Calculated properties

| crystal | system | functional | remark | shortest bond from adsorbate N to surface Ti [Å] |
|---|---|---|---|---|
| pyridine adsorbed on bare C54-TiSi2(001) | coverage 0.64 per nm², intact | optB88-vdW | the thin slab distorts; the surface is metastable, as it has a lower form | 2.30 |
| NH2 adsorption on the pristine TiN(111) slab with Ti termination | coverage 1.08 per nm², intact | vdW-DF2 | - | 2.20 |